Within DFT-PBEsol, Al₂BPAs₂ (space group P3m1, no. 156) is found to have an average electron effective mass of 0.17 mₑ. niobia (space group P2₁/m, no. 11) was studied in rev-vdW-DF2 (remark: doubtful), where its average electron effective mass equals 1.02 mₑ. As measured, Nb2O5 (phase not stated) has an electron mass of 3 m_e (density-of-states). Within DFT-PBEsol, Na₃BaCa₂Sb₂Bi (space group Amm2, no. 38) (remark: doubtful) is found to have an average electron effective mass of 0.43 mₑ. Al₃InO₄ (space group Amm2, no. 38) was studied in SG4, where its average electron effective mass equals 0.97 mₑ. LiH₃SO (space group C2/m, no. 12) was studied in HSE06+D3, where its average electron effective mass equals 0.52 mₑ. A two-dimensional crystal of ScInTe₃ (space group Cmc2₁, no. 36) (1 layer) was studied in r2SCAN+rVV10, where its average electron effective mass equals 0.32 mₑ. Rb₂InBr₅ (space group P4/mmm, no. 123) was studied in PBEsol+D3, where its average electron effective mass equals 0.41 mₑ. MgAg₂SiS₄ (space group I-42m, no. 121) was studied in DFT-r2SCAN, where its average electron effective mass equals 0.25 mₑ. Within PBEsol+U, LiCu₃Cl₄ (space group I-42m, no. 121) is found to have an average electron effective mass of 0.35 mₑ. Within DFT-PBEsol, Ag₃InTiSe₄ (space group P-43m, no. 215) is found to have an average electron effective mass of 0.91 mₑ. NaLiRaSnSe₄ (space group I-4, no. 82) was studied in DFT-PBEsol, where its average electron effective mass equals 0.25 mₑ. Within sX-LDA, BeHgS₂ (space group Pmn2₁, no. 31) is found to have an average electron effective mass of 0.23 mₑ. KSnH (space group Ama2) was studied in TASK, where its average electron effective mass equals 0.55 mₑ. KRhSeS (space group C2/m, no. 12) was studied in DFT-r2SCAN (remark: doubtful), where its average electron effective mass equals 0.59 mₑ. Within DFT-PBEsol, Cs₂SrSe₂O₈ (space group R-3m, no. 166) is found to have an average electron effective mass of 0.50 mₑ. Mg₂ZnNiO₄ (space group Cmmm, no. 65) was studied in DFT-PBEsol (remark: not the ground state; doubtful: the gap is so narrow that the bands may be inverted), where its average electron effective mass equals 0.81 mₑ. CdAt₂ (space group P-3m1, no. 164) was studied in r2SCAN+D3(BJ), where its average electron effective mass equals 0.14 mₑ. RbCrSe₂ (space group P-3m1, no. 164) was studied in optB86b-vdW+U+SOC, where its average electron effective mass equals 0.42 mₑ. A two-dimensional crystal of silicon phosphide (space group R3m, no. 160) (2 layers) was studied in HLE17, where its average electron effective mass equals 0.30 mₑ. Ta2RuNiSi2 (space group R3m) was studied in DFT-PBEsol, where its average electron effective mass equals 0.23 mₑ. Hf2Pt2InSb (space group I-42d) was studied in DFT-r2SCAN (remark: doubtful), where its average electron effective mass equals 0.76 mₑ. Within DFT-r2SCAN, K₂HOCl (space group P2₁/m, no. 11) is found to have an average electron effective mass of 0.47 mₑ. BeZnS2 (space group Cm) was studied in DFT-HSE06 (remark: doubtful), where its average electron effective mass equals 0.39 mₑ. CsPb₂F₅ (space group I4/mmm, no. 139) was studied in r2SCAN+rVV10, where its average electron effective mass equals 0.42 mₑ. Within PBEsol+D3, BSi2P (space group I-42d) (remark: doubtful: the gap is so narrow that the bands may be inverted) is found to have an average electron effective mass of 0.29 mₑ. RaFAt (space group P4/nmm, no. 129) was studied in r2SCAN+rVV10+SOC, where its average electron effective mass equals 0.21 mₑ. B-type yttrium(III) oxide was studied in DFT-PBEsol, where its average electron effective mass equals 1.05 mₑ. Zn3Se2Te (space group P31m) was studied in DFT-PBEsol, where its average electron effective mass equals 0.09 mₑ. CdBe2Se2S (space group Cc) was studied in DFT-HSE06 (remark: doubtful), where its average electron effective mass equals 0.25 mₑ. Within DFT-r2SCAN, BeAg₂SiSe₄ (space group I-4, no. 82) is found to have an average electron effective mass of 0.17 mₑ. WSSe (space group Pmma, no. 51) was studied in HSE12s (remark: doubtful), where its average electron effective mass equals 0.46 mₑ. Mg₂Zn₃O₅ (space group C2, no. 5) was studied in DFT-r2SCAN, where its average electron effective mass equals 0.28 mₑ.